1. C10H10N2O2 [P21/c]: r2SCAN+rVV10 shifted to the HSE06 gap refractive index in the long-wavelength limit 1.75, optical permittivity ε_opt 3.05, index of refraction at 589 nm 1.79, static electronic birefringence 0.204, birefringence Δn at 589 nm 0.226, constringence 19
2. NaLi3NiTeO6 [C2]: r2SCAN+U electron effective mass m_n* (density of states) 0.58 mₑ, N_C (300 K) 1.1e+19 per cm³, energy of the next same-spin conduction band above the lowest conduction band 0.91 eV, effective hole mass 8.4 mₑ, hole DOS effective mass 10 mₑ, effective density of states in the valence band at 300 K 8e+20 per cm³